Calculated properties

[LDA] AlGaPAs (P-4m2), 4 + 4 superlattice: CBM effective mass = 0.32 mₑ
[PBEsol] ScIn2GaN4 (R-3m, no. 166): CBM effective mass = 0.29 mₑ
[LDA] TiCl4 (P2/c) (remark: doubtful): CBM effective mass = 3.90 mₑ
[PBEsol] CsKAl2F8 (P-4m2, no. 115), (2,2) superlattice: CBM effective mass = 0.55 mₑ
[PBEsol] cubic perovskite MgAgF3 (Pm-3m): CBM effective mass = 0.45 mₑ
[r2SCAN] ZrSnGeSiO8 (Pm, no. 6), (1,1) superlattice: CBM effective mass = 0.40 mₑ
[rev-vdW-DF2] MoTeSe (P6_3mc, no. 186): CBM effective mass = 0.53 mₑ
[PBEsol] PbCdSeS (R3m): CBM effective mass = 0.21 mₑ
[AM05] Ga2InN3 (P3m1, no. 156): CBM effective mass = 0.08 mₑ
[PBEsol] Sr2MgZnF8 (P4/mmm, no. 123), (1,1) superlattice: CBM effective mass = 0.61 mₑ
[r2SCAN+D3(BJ)] RbCuS2 (Cmcm, no. 63): CBM effective mass = 0.74 mₑ
[LDA (VWN)] Mo2TeSSe2 (R3m), 1 + 1 superlattice (remark: doubtful): CBM effective mass = 0.69 mₑ
[rev-vdW-DF2] SnGeSeS (Pm, no. 6), (4,4) superlattice (remark: doubtful): CBM effective mass = 0.25 mₑ
[PBEsol] β-GaN: CBM effective mass = 0.16 mₑ; vs experiment: electron mass 0.15 m_e (zincblende)
[PBEsol] LiBiTe2 (I4_1/amd, no. 141) (remark: doubtful: the gap is so narrow that the bands may be inverted): CBM effective mass = 0.05 mₑ
[PBE] GdScO3 (P-3m1, no. 164), (2,2) superlattice (remark: doubtful): CBM effective mass = 6.61 mₑ
[RPBE] half-Heusler TiNiGe: CBM effective mass = 0.91 mₑ
[PBEsol] Al2PAs (R3m, no. 160): CBM effective mass = 0.31 mₑ
[LDA] WMoSe2S2 (P-6m2, no. 187), (2,2) superlattice: CBM effective mass = 0.47 mₑ
[LDA] Ag2AlInTe4 (I-4), 1 + 1 superlattice: CBM effective mass = 0.06 mₑ
[PBE+D3] Al3PAs2 (I-4m2, no. 119) (remark: doubtful): CBM effective mass = 0.33 mₑ
[PBEsol+D3(BJ)] Al2LaSbO6 (P4/mmm, no. 123), (1,1) superlattice: CBM effective mass = 0.40 mₑ
[PBEsol] K2PtSe2 (Immm): CBM effective mass = 0.49 mₑ
[PBE+D3(BJ)] ZrSnS4 (P3m1): CBM effective mass = 0.56 mₑ
[LDA] InAl2PAs2 (Imm2, no. 44): CBM effective mass = 0.09 mₑ
[PBEsol] CdZnSeS (Pmm2, no. 25), (3,3) superlattice: CBM effective mass = 0.11 mₑ
[PBE+D3(BJ)] MoWSSe3 (P3m1, no. 156), (2,2) superlattice: CBM effective mass = 0.54 mₑ
[LDA] K2PtS2 (Immm, no. 71): CBM effective mass = 0.62 mₑ
[PBE+D3(BJ)] Cs2Na2TeS (P4mm), 1 + 1 superlattice: CBM effective mass = 0.25 mₑ
[PW91] ZnHgS2 (Pmn2_1, no. 31): CBM effective mass = 0.09 mₑ
[PBEsol] ScInAlN3 (I4mm, no. 107) (remark: doubtful): CBM effective mass = 0.29 mₑ
[PBEsol] In2AlGaP4 (P-4m2, no. 115), (2,2) superlattice: CBM effective mass = 0.12 mₑ